Computed values

| formula | case | functional | remark | result |
|---|---|---|---|---|
| amorphous TiSi2O6 | one Ne atom, at one cell's bottleneck, in a ring of 2 Ti, 4 Si and 6 O atoms, centred 1.91 Å from the nearest atom of the undisturbed glass, closest contact Ne to O 2.45 Å | r2SCAN+rVV10 | not checked against measurements; a learned potential made the glass; counted from a lower form of the glass | barrier to diffusion (highest point of the easiest path through the glass, relative to the lowest site) 0.52 eV |
| amorphous SiCN:H with a hydrogen content of 21 at.% (simulation cell Si₄₆N₃₂C₂₆H₂₈) | one NH3 molecule, at one cell's bottleneck, in a ring of 10 Si, 6 C and 4 N atoms, centred 1.79 Å from the nearest atom of the undisturbed glass, closest contact H to N 1.85 Å | r2SCAN on r2SCAN+rVV10 geometries | not checked against measurements; the glass is a bond-switching model; for the intact gas, which may also react with the glass; counted from a lower form of the glass | barrier to diffusion (highest point of the easiest path through the glass, relative to the lowest site) 2.22 eV |
| a-HfAl₂O₅ | one Kr atom, at one cell's bottleneck, in a ring of 4 Al, 1 Hf and 5 O atoms, centred 1 Å from the nearest atom of the undisturbed glass, closest contact Kr to O 2.55 Å | PBE0-D3(BJ) on r2SCAN+rVV10 geometries | not checked against measurements; a learned potential made the glass; bonds of the glass change; one of the path's saddles is unconfirmed, so the barrier may be too low; a lower path may be missing; counted from a lower form of the glass | barrier to diffusion (highest point of the easiest path through the glass, relative to the lowest site) 3.88 eV |
| a-Al₂SiO₅ | one Kr atom | PBE0-D3(BJ) on r2SCAN+rVV10 geometries | not checked against measurements; a learned potential made the glass; in some cells counted from a lower form of the glass, or one of the path's saddles is unconfirmed, so the barrier may be too low | barrier to diffusion (highest point of the easiest path through the glass, relative to the lowest site, median over 5 cells) 3.31 eV |